Calculations on V_{O}× (site 3 of 4) in SiGe₃O₈ (C2) (24-atom supercell, referenced to the pure elements) with PBEsol yield a defect formation enthalpy ΔHf of 3.12 eV.
With MACE-MPA-0 (machine-learned potential), we obtain for V_{Te}× in MgZn₃S₃Te (P3m1) (32-atom supercell, referenced to the pure elements) a defect formation enthalpy ΔHf of 2.45 eV.
Calculations on V_{Si}× in SnSi₃C₄ (P4̄3m) (32-atom supercell, referenced to the pure elements) with SCAN (remark: doubtful: it includes the strain energy of another functional's geometry) yield a defect formation enthalpy ΔHf of 7.55 eV.
Calculations on V_{Se}× (site 2 of 3) in Mo₂SSe₃ (P6̄m2) (36-atom supercell, referenced to the pure elements) with MACE-MPA-0+D3(BJ) (machine-learned potential) yield a defect formation enthalpy ΔHf of 2.74 eV.